## baddeleyite (zirconium(IV) oxide), pair made of a F atom occupying an O lattice site and an Y atom occupying a Zr lattice site, charge -1, spin 1/2, on the O site with 3 Zr at a mean 2.09 Å, about C1 symmetry, nucleus: Zr with 7 O at 2.05 to 2.29 Å, 5.71 Å from the atom with the most spin
DD-PBE0 on HSE06 geometries results
remark: hardly checked against measurements for such a metal; the orbital term is left out, and may be large; the isotropic part lacks core polarization
Zr-91 spin-dipolar hyperfine constant A_dip (A∥ = A_iso + 2A_dip): 0.47 MHz